First-principles data

Compound & Space group & Theory & Formation enthalpy [eV per atom] \\
\hline
MoBa2O4 & Immm & r2SCAN+U & -2.72 \\
CuCaO2 & C2/m & r2SCAN+U & -2.02 \\
PtGd3Sr6Ba3NaTe12 & P1 & r2SCAN & -1.80 \\
CdI2-type ZrSe2 & - & r2SCAN+rVV10 & -1.57 \\